Computed values

ferroelectric orthorhombic HfO₂, Sr dopant on a Hf site adjacent to a N dopant on an O site, q = +2, 3-coordinate O site, point group C1 by HSE06 at r²SCAN's lattice → interatomic distance d_N–O from the defect N, averaged over 2 adjacent O atoms 1.337 angstrom
α-SiO₂(0001) (quartz) with 9.7 geminal Si–OH groups per nm², surface O atom (bonded to Si, and to Al of the adsorbate; accepting an H bond from O; 0.2 Å below the adsorbate-free surface's top heavy atom) beside the adsorbed product of the step O-H* + AlMe3 → O-AlMe2* + CH4, adsorbed at a surface density of 0.70 × 10¹⁴ per cm² by r²SCAN on r²SCAN+rVV10 geometries (remark: the product may have lower forms) → Bader charge on O in the ground state -1.63 e, net Bader charge of the core-ionized oxygen atom, core-hole charge included -0.91 e